Q: What does DFT (PBEsol) give for a Bi dopant on a Ti site in TiSiO<sub>4</sub> [C2] (sublattice concentration 1/6)?
A: The avg. dopant–NN distance (4 neighbors) is 2.105 Å and the ΔV<sub>atom</sub>/V<sub>atom</sub> is -3.332 %.

Task: estimate the DFT (PBE) result for a F dopant on a C site in Si<sub>7</sub>C [P-43m] (sublattice concentration 1/4).
Answer: avg. dopant–NN distance (4 neighbors) 2.807 Å and ΔV<sub>atom</sub>/V<sub>atom</sub> 5.090 %

Q: What does DFT (PBEsol) give for N substituting for C (site 1 of 7) in Si8C7Ge [Pm] (7.14% N)?
A: The avg. dopant–NN distance (4 neighbors) is 1.922 Å.

Q: What does DFT (PBE) give for a Se dopant on a S site (next to 3 Al and 1 Ga) in AlGaS<sub>3</sub> [P-1] (sublattice concentration 1/18)?
A: The avg. dopant–NN distance (4 neighbors) is 2.551 Å.

Q: What does DFT (PBE) give for a Co dopant on a Si site (site 4 of 7) in ordered Sn<sub>0.125</sub>Si<sub>0.875</sub> [R3m] (14.3% Co doping, +1% biaxial strain in the (0001) plane)?
A: The avg. dopant–NN distance (4 neighbors) is 2.373 Å and the ΔV<sub>atom</sub>/V<sub>atom</sub> is -11.79 %.

Task: estimate the DFT (r2SCAN) result for Nb substituting for Te in Rb2TeSe4 [C2/m] (16.7% Nb).
Answer: avg. dopant–NN distance (4 neighbors) 2.514 Å and ΔV<sub>atom</sub>/V<sub>atom</sub> 2.309 %

Q: What does DFT (PBE) give for a Ga dopant on a Si site (site 6 of 7) in ordered Ge<sub>0.125</sub>Si<sub>0.875</sub>C [P3m1] (doped with 14.3% gallium) (remark: doubtful)?
A: The avg. dopant–NN distance (4 neighbors) is 2.035 Å and the ΔV<sub>atom</sub>/V<sub>atom</sub> is 2.835 %.

Q: What does DFT (PBE) give for Ga substituting for Si (next to 4 Si) in SiGe [R3m] (1 in 16) (remark: doubtful)?
A: The avg. dopant–NN distance (4 neighbors) is 2.415 Å.

Q: What does DFT (PBE) give for a Co dopant on an Al site in orthorhombic AlCsH<sub>4</sub> (sublattice concentration 1/4)?
A: The avg. dopant–NN distance (4 neighbors) is 1.543 Å and the ΔV<sub>atom</sub>/V<sub>atom</sub> is -16.57 %.

Q: What does DFT (PBEsol) give for an Au dopant on a Cd site (next to 1 S and 3 Se) in Cd<sub>4</sub>S<sub>2</sub>SeTe [P3m1] (sublattice concentration 1/16) (remark: doubtful)?
A: The avg. dopant–NN distance (4 neighbors) is 2.549 Å.

Q: What does DFT (PBE) give for a Bi dopant on a Si site (site 2 of 3) in NbSiC<sub>2</sub> [P3m1] (doped with 16.7% bismuth)?
A: The avg. dopant–NN distance (4 neighbors) is 2.510 Å and the ΔV<sub>atom</sub>/V<sub>atom</sub> is 9.180 %.

Task: estimate the DFT-LDA result for a P dopant on an O site (next to 2 Al and 2 Lu) in AlLuO<sub>3</sub> [R32] (doped with 16.7% phosphorus).
Answer: avg. dopant–NN distance (4 neighbors) 2.725 Å and ΔV<sub>atom</sub>/V<sub>atom</sub> 19.28 %

Q: What does DFT (PBEsol) give for H substituting for C in Si4GeC3 [P-43m] (8.33% H)?
A: The avg. dopant–NN distance (4 neighbors) is 2.235 Å and the ΔV<sub>atom</sub>/V<sub>atom</sub> is -0.405 %.

Q: What does DFT (PBEsol) give for a Ga dopant on a Si site (site 6 of 6) in ordered Ge<sub>0.25</sub>Si<sub>0.75</sub> [Pmm2] (doped with 5.56% gallium) (remark: doubtful)?
A: The avg. dopant–NN distance (4 neighbors) is 2.386 Å.

Task: estimate the DFT (PBEsol) result for a Cl dopant on an O site (next to 3 Al and 1 Ga) in monoclinic AlGaO<sub>3</sub> (doped with 16.7% chlorine).
Answer: avg. dopant–NN distance (4 neighbors) 2.775 Å and ΔV<sub>atom</sub>/V<sub>atom</sub> 65.66 %

Task: estimate the DFT (PBEsol) result for Cu substituting for Fe in NaFeAs [P4/nmm] (25% Cu) (remark: doubtful).
Answer: avg. dopant–NN distance (4 neighbors) 2.456 Å